formula  space group  system  method  result
xenotime YPO4  I41/amd  temperature: 600  r²SCAN  LTC in the direction of easiest heat flow at 600 K from the phonon Boltzmann equation at the r2SCAN level 10.65 W/(m·K); lattice thermal conductivity along the least conductive direction at 600 K (BTE, r2SCAN) 7.10 W/(m·K); ratio of maximum to minimum directional lattice thermal conductivity at 600 K from the Boltzmann transport equation with the r2SCAN functional 1.50; average LTC at 600 K excluding isotope scattering, from r2SCAN Boltzmann transport calculations 8.29 W/(m·K); r2SCAN Boltzmann-equation mean phonon linewidth relative to frequency at 600 K 1.9 %; r2SCAN BTE coherent share of κ$_{lat}$ at 600 K 6 %
AlVO$_{4}$  P$\bar{1}$  temperature: 600  r²SCAN  LTC in the direction of easiest heat flow at 600 K from the phonon Boltzmann equation at the r2SCAN level 4.49 W/(m·K); average LTC at 600 K excluding isotope scattering, from r2SCAN Boltzmann transport calculations 4.11 W/(m·K); proportion of heat-carrying phonon scattering due to four-phonon interactions in an r2SCAN BTE calculation at 600 K 13 %; mean free path above which phonons carry half of the heat at 600 K (Boltzmann transport, r²SCAN) 28.3 nm